- bare Ru(0001) surface, Si atom (bonded to 3 Ru of the surface) of reacted SiI4 (split into Si (on Ru) and 4 × I (on Ru)), θ = 0.99 nm⁻²: PBEsol ΔSCF on r2SCAN+rVV10 geometries (remark: its lab check passed, but had no case like this; other products may be lower) Fermi-referenced Si 2p3/2 XPS binding energy calibrated to a single measured peak 98.76 eV
- CoSi (space group P2_13, No. 198), point defect S_{i}: PBEsol + defect scattering theory (remark: not checked against measurements; only the initial slope, as a whole at.% may add far less; may not be converged with the cell's size; a host atom left its site as it relaxed) dρ_0/dc (c → 0) 1770 μΩ cm per at.%
- adsorbate-free monoclinic HfO2(001) surface, ordered monolayer of the carboxylic acid C5H10O2 (R-COOH → RCOO* + H*, R = butyl, H* on a surface anion), packing density 3.79 molecules/nm², 1 per supercell: BEEF-vdW on rev-vdW-DF2 geometries (remark: this kind of calculation missed its lab check; such changes were mostly too negative; includes a rearrangement of the surface) coating-induced work function change Δφ from the vacuum level shift under flat-band conditions -1.77 eV
- non-crystalline SiO2 with 4.1 surface OH groups per square nanometer, tricarbonyl(trimethylenemethane)ruthenium adsorbed on a full inhibitor layer of butyltrihydroxysilane (bound by Si(nBu)(OH)3 + H* → SiC4H11O2* + H2O; 2.8 per nm²), less one molecule per cell,, 10 Pa gas pressure, 1.45 nm² cell: transition-state theory on rev-vdW-DF2//r2SCAN+rVV10 (remark: not checked against measurements; one patch of a glass that a learned potential made; the slab has a lower form; with estimated vibrations) log10 θeq of the intact molecule at 250 °C, neglecting reactions -9.1
- the Σ3 (110) twist grain boundary in fcc Ir: PBEsol + Landauer transport (remark: the same calculation in r2SCAN missed its lab check) resistance-area product 0.600 fΩ m², mean probability of electron backscattering at the interface 54.9 %, specific Landauer conductance (per unit area) 0.9153 ×10¹⁵ S/m²
- intermediate of the gas-phase ligand exchange Sc(MeCp)3 + AlH3 → ScH(MeCp)2 + AlH2(MeCp), S = 0, new bonds formed and old bonds not yet broken: ωB97X-D3(BJ) Sc–C separation for the bond that undergoes scission in the reaction 2.55 angstrom, bond order (Mayer) of the Sc–C bond broken on going from reactants to products 0.54, Al–H separation for the bond that undergoes scission in the reaction 1.64 angstrom, bond order (Mayer) of the Al–H bond broken on going from reactants to products 0.52, r(Sc–H) for the bond made in the reaction 1.92 angstrom, Mayer bond order (MBO) of the Sc–H bond created during the reaction 0.44
- a free-standing (-111) film of 6 cation layers cut from monoclinic (P21/c) ZrO2, bare, doped with 1 Ge for Zr per 44 Å² cell, dopants in the middle layers: r2SCAN+rVV10 (remark: not checked against measurements; the k-mesh can miss a band edge) ionisation potential averaged over the two faces 6.82 eV, EA (average of both surfaces) 3.08 eV, calculated electronic band gap (counting any surface states) 3.74 eV
- CpH adsorbed on N-terminated ε-TaN(10-11): r2SCAN+rVV10//rev-vdW-DF2 (remark: the same calculation in rev-vdW-DF2 missed its lab check on binding energies) adsorption free energy in the harmonic approximation at 200 °C and 10 Pa -1.68 eV, adsorption free energy in the harmonic approximation at 300 °C and 10 Pa -1.39 eV, adsorption free energy in the harmonic approximation at 400 °C and 10 Pa -1.10 eV
- β-phase Si3N4(10-10) with surface group densities of 4.5 nm⁻² (NH2) and 4.5 nm⁻² (NH), reaction N-H* + Hf(NMe2)4 → N-Hf(NMe2)3* + HNMe2 (first ligand exchange), in-plane supercell area 1.32 nm²: ωB97M-V//r2SCAN+rVV10 (remark: not checked against measurements) adsorption energy of the reactant before it reacts (negative values mean binding) -1.29 eV, reaction energy ΔE, separated reactants → separated products -0.92 eV, overall reaction energy at the best site found, separated reactants to separated products -1.22 eV, ΔE_rxn from the separated reactants to the adsorbed products, prior to desorption -1.73 eV, desorption energy of the gas-phase product 0.80 eV
- Si(110), with one H on each top Si atom, etch step (*Si)(*SiH)SiF2 + H2O2(g) → (*Si)SiF2(OH) + *SiH(OH) (H2O2 breaking the Si-Si chain bond; once the site has reacted with 1 HF), 1.25 nm² cell: rev-vdW-DF2//r2SCAN+rVV10 (remark: not checked against measurements) energy of the product state with respect to the non-interacting reactants -4.50 eV, energy change on forming the product from the separated reactants at the most favourable site identified -4.57 eV
- N vacancy near the interface of SiO2 on Si3N4, d = 5.0 Å from interface 2 into a-Si3N4, local coordination 3 × Si: HSE06 (remark: one site in one model; a metastable level; the glass itself may hold the carrier; this method missed its lab check) ε(0/-1) − E_VBM, a-Si3N4 0.95 eV, (0/-1) charge transition level below the CBM of amorphous Si3N4 3.50 eV, ε(0/-1) − E_VBM, a-SiO2 3.28 eV, (0/-1) charge transition level below the CBM of amorphous SiO2 4.19 eV
- gas-phase reaction CH3I → CH3 + I: CCSD(T)//PBE0-D3(BJ) ΔH_diss(298 K) of the bond 231.2 kJ/mol